| Crystal | Symmetry | System | Method | Remark | Result | lab value |
|---|---|---|---|---|---|---|
| TiPt7Si8 | Pm | - | DFT-PBEsol | - | average volume per atom 15 Å3/atom | - |
| GeS$_{2}$ | P4$_{2}$/nmc, No. 137 | -1.5% biaxial strain in the (001) plane | GW (G0W0 from PBE) | - | theoretical band gap E$_{g}$ 2.3 eV | unstrained GeS2 (amorphous): optical gap 3.2 eV (298 K, approximate) |
| Fe$_{3}$Ni$_{2}$ | P4/mmm, No. 123 | -2.4% biaxial strain in the (001) plane | PET-OMat-S (machine-learned potential) | - | average volume per atom 11 Å3/atom | - |
| TaWSi4 | Cmmm | -2.25% uniaxial strain along [001] | DFT-r2SCAN | - | average volume per atom 14 Å3/atom | - |
| HfSn3O8 | Cmmm | at 1.5 GPa | rev-vdW-DF2 | - | theoretical direct band gap 1.073 eV | - |
| NiCu3Al4 | Pmmm | +1.2% uniaxial strain along [100] | DFT-PBEsol | - | lattice constant a 2.927 Å; length of lattice vector b 4.153 Å; c-axis lattice parameter 8.286 Å; density 5.889 g/cm³; mean nearest-neighbor separation 2.513 Å; shortest bond length from Al to its first coordination sphere 2.479 Å | - |
| Ba₂O₆RuSn | No. 123 | - | DFT-PBEsol | without LO-TO splitting | highest Γ-point phonon frequency 723 cm⁻¹ | - |
| akimotoite (MgSiO$_{3}$) | R$\bar{3}$, No. 148 | +1.5% biaxial strain in the (0001) plane | rigid-ion Morse (force field) | - | lowest ω$_{opt}$(Γ) (< 0 if imaginary) 181.5 cm⁻¹ | - |
| In$_{2}$BSb$_{2}$As | Imm2, No. 44 | - | DFT-r2SCAN | - | heat of formation 0.1 eV/atom | - |
| ordered In$_{0.5}$Ga$_{0.25}$Al$_{0.25}$N | P3m1, No. 156 | P3m1 order with 20% unlike pairs | PBE+D3(BJ) | doubtful: it includes the strain energy of another functional's geometry | energy relative to the P3m1 ordering with 40% unlike pairs 4.547 meV/atom | - |
| LiCdFeF$_{6}$ | P$\bar{3}$1c, No. 163 | - | DFT-r2SCAN | - | theoretical gap between occupied and unoccupied bands at the sampled k-points (may overestimate the band gap, reported as 0 below 0.1 eV) 2.78 eV | - |
| K2Li8NbVO10 | P1 | - | DFT-PBE | doubtful | directional harmonic mean hole mass ⟨1/m$_{h}$*⟩⁻¹ 2.604 m_0 | - |